Simulation summary

Q: What does SevenNet-l3i5 (machine-learned potential) give for Au2BBaP in I4mm, tetragonal (remark: doubtful: it relaxed to a cell whose proportions differ from the given one's by over 8%)?
A: The lowest q = 0 optical phonon frequency ν_opt (minus sign if imaginary) is -36.49 cm-1.

Task: estimate the SevenNet-0 (machine-learned potential) result for NiSiZn in Pmmm, orthorhombic.
Answer: lowest q = 0 optical phonon frequency ν_opt (minus sign if imaginary) 24.26 cm-1

Task: estimate the r²SCAN result for Hg3SeTe2 in I-4m2 (-0.75% uniaxial strain along [100]).
Answer: lowest q = 0 optical phonon frequency ν_opt (minus sign if imaginary) 14.55 cm-1

Task: estimate the GGA-PBEsol result for Al4Ni in R-3m, rhombohedral (at the lattice parameters of AgAl4).
Answer: lowest q = 0 optical phonon frequency ν_opt (minus sign if imaginary) 70.17 cm-1

Q: What does PET-OMat-S (machine-learned potential) give for iron monoaluminide in Imma, orthorhombic (biaxial ε_∥ = +2%, (001) plane)?
A: The lowest q = 0 optical phonon frequency ν_opt (minus sign if imaginary) is 152.4 cm-1.

Q: What does DFT-LDA give for titanium arsenide in P-6m2, hexagonal (biaxial ε_∥ = -3%, (0001) plane)?
A: The lowest q = 0 optical phonon frequency ν_opt (minus sign if imaginary) is 250.7 cm-1.

Q: What does GGA-PBEsol give for Cl6KV in R-3, rhombohedral?
A: The lowest q = 0 optical phonon frequency ν_opt (minus sign if imaginary) is 43.16 cm-1.

Task: estimate the r²SCAN result for Al2In2NP3 in P3m1, trigonal.
Answer: lowest q = 0 optical phonon frequency ν_opt (minus sign if imaginary) 61.85 cm-1

Task: estimate the GGA-PBEsol result for PdAuIn2 in P-3m1 (+3% biaxial strain in the (0001) plane, other dimensions held).
Answer: lowest q = 0 optical phonon frequency ν_opt (minus sign if imaginary) 77.13 cm-1

Q: What does rVV10 give for ordered WS1.25Se0.75 in P3m1, trigonal?
A: The lowest q = 0 optical phonon frequency ν_opt (minus sign if imaginary) is 15.58 cm-1.

Q: What does PBEsol+D3(BJ) give for zinc-blende CdS in F-43m (+6.75% shear strain between [001] and [110])?
A: The lowest q = 0 optical phonon frequency ν_opt (minus sign if imaginary) is 240.7 cm-1.

Q: What does MACE-MPA-0 (machine-learned potential) give for YAuSi in P63mc?
A: The lowest q = 0 optical phonon frequency ν_opt (minus sign if imaginary) is 65.09 cm-1.

Task: estimate the SG4 result for Bi3In4P in P-43m, cubic.
Answer: lowest q = 0 optical phonon frequency ν_opt (minus sign if imaginary) 19.14 cm-1

Task: estimate the GGA-PBEsol result for CaCd2Te5Zn2 in R3m, rhombohedral (+1.5% [0001] uniaxial strain, lateral dimensions fixed).
Answer: lowest q = 0 optical phonon frequency ν_opt (minus sign if imaginary) 11.99 cm-1

Task: estimate the WC result for β-molybdenum digermanide.
Answer: lowest q = 0 optical phonon frequency ν_opt (minus sign if imaginary) 190.1 cm-1

Q: What does r²SCAN give for GaSe2Y3 in Immm, orthorhombic (biaxial ε_∥ = -2%, (001) plane)?
A: The lowest q = 0 optical phonon frequency ν_opt (minus sign if imaginary) is 97.68 cm-1.

Task: estimate the GGA-PBEsol result for CN2V6 in P312, trigonal.
Answer: lowest q = 0 optical phonon frequency ν_opt (minus sign if imaginary) 205.1 cm-1, e-ph resistivity at 300 K (I ∥ ab) 31.93 μΩ cm, phonon-limited resistivity along the c axis at 300 K 23.16 μΩ cm, EPC constant λ 0.335 and mean free path of electrons at 300 K 4.835 nm

Task: estimate the HSE result for Ga6InZn in P4/mmm, tetragonal.
Answer: lowest q = 0 optical phonon frequency ν_opt (minus sign if imaginary) -49.12 cm-1

Task: estimate the HSE06+D3 result for indium monoselenide in C2/m, monoclinic (biaxial ε_∥ = +0.75%, (100) plane).
Answer: lowest q = 0 optical phonon frequency ν_opt (minus sign if imaginary) 67.26 cm-1

Q: What does SevenNet-l3i5 (machine-learned potential) give for Ni2ZnZr in P4/mmm, tetragonal (at the lattice parameters of MgZrNi2)?
A: The lowest q = 0 optical phonon frequency ν_opt (minus sign if imaginary) is 85.08 cm-1.

Task: estimate the r²SCAN result for CsPSSe2 in Immm, orthorhombic (+1.6% uniaxial strain parallel to [100]).
Answer: lowest q = 0 optical phonon frequency ν_opt (minus sign if imaginary) 28.26 cm-1

Task: estimate the SevenNet-0 (machine-learned potential) result for TiGaSi in Cmcm.
Answer: lowest q = 0 optical phonon frequency ν_opt (minus sign if imaginary) 66.81 cm-1

Q: What does r²SCAN+rVV10 give for MoTe4Zr in Pmmn, orthorhombic?
A: The lowest q = 0 optical phonon frequency ν_opt (minus sign if imaginary) is 18.04 cm-1.

Task: estimate the HSE result for InMgPdRu in F-43m, cubic (biaxially strained by -2.4% in the (111) plane, cell otherwise fixed).
Answer: lowest q = 0 optical phonon frequency ν_opt (minus sign if imaginary) 175.3 cm-1